Calculated properties

1. SrZrO$_{3}$ (100) (Pm$\bar{3}$m)/Si (100) (Fd$\bar{3}$m): r2SCAN+rVV10 with HSE06 band edges VBM of the film relative to the substrate -3.81 eV, CBM of the film relative to the substrate -0.0735 eV
2. Mg$_{2}$NF (101) (I4$_{1}$/amd)/OsAs$_{2}$ (001) (Pnnm): r2SCAN+rVV10 with HSE06 band edges VBM of the film relative to the substrate -1.66 eV, CBM of the film relative to the substrate 0.760 eV
3. NaHoS$_{2}$ (10$\bar{1}$4) (R$\bar{3}$m)/TaON (111) (P2$_{1}$/c): r2SCAN+rVV10 with HSE06 band edges (remark: 4f levels left out) VBM of the film relative to the substrate 1.01 eV, CBM of the film relative to the substrate 1.04 eV
4. Pnma CaTiO3(010) on I4/mmm CaO2(001): r2SCAN+rVV10 with HSE06 band edges VBM of the film relative to the substrate -0.597 eV, CBM of the film relative to the substrate -1.78 eV
5. KBiS$_{2}$ (10$\bar{1}$4) (R$\bar{3}$m)/BaTiO$_{3}$ (210) (P4mm): r2SCAN+rVV10 with HSE06 band edges VBM of the film relative to the substrate 1.24 eV, CBM of the film relative to the substrate -0.350 eV
6. NiCl$_{2}$ (0001) (R$\bar{3}$m)/BaSnO$_{3}$ (100) (Pm$\bar{3}$m): r2SCAN+rVV10 with HSE06 band edges VBM of the film relative to the substrate -1.61 eV, CBM of the film relative to the substrate 0.0433 eV
7. GeS (001) (Pnma)/Si (100) (Fd$\bar{3}$m): r2SCAN+rVV10 with HSE06 band edges VBM of the film relative to the substrate 0.190 eV, CBM of the film relative to the substrate 0.763 eV
8. PbS (100) (Fm$\bar{3}$m)/LaCuO$_{2}$ (01$\bar{1}$2) (R$\bar{3}$m): r2SCAN+rVV10 with HSE06 band edges VBM of the film relative to the substrate 1.22 eV, CBM of the film relative to the substrate -2.15 eV
9. PdS$_{2}$ (001) (Pbca)/AlInP$_{2}$ (001) (P$\bar{4}$m2) [zincblende (100)]: r2SCAN+rVV10 with HSE06 band edges VBM of the film relative to the substrate -0.200 eV, CBM of the film relative to the substrate -1.48 eV
10. F-43m ZnSe(110) on Pnma CaTiO3(010), fit 4: r2SCAN+rVV10 with HSE06 band edges VBM of the film relative to the substrate 1.13 eV, CBM of the film relative to the substrate -0.454 eV
11. P-43m Cu3TaSe4(110) on Fd-3m MgAl2O4(110): r2SCAN+rVV10 with HSE06 band edges VBM of the film relative to the substrate 3.58 eV, CBM of the film relative to the substrate -1.30 eV
12. GaP (100) (F$\bar{4}$3m)/Ba$_{3}$P$_{4}$ (110) (Fdd2): r2SCAN+rVV10 with HSE06 band edges VBM of the film relative to the substrate -0.0917 eV, CBM of the film relative to the substrate 1.05 eV